formula; theory; step-edge descent barrier [eV]; log₁₀ of the nucleation density in islands/cm²; uncovered fraction of the seed surface after depositing 1 ML [%]; fraction of atoms that exchange places with seed atoms [%]
Ag on Pd(100) (strain +2%, substrate temperature 285 K, deposition rate 0.5 ML/s); VASP (PBE); 0.491; 13.00; 18.3; 0.0
Al epilayer grown at 0.5 monolayers/s on a −2%-strained Al(100) substrate held at 240 K; VASP (PBE); 0.279; 13.04; 3.86; 0.0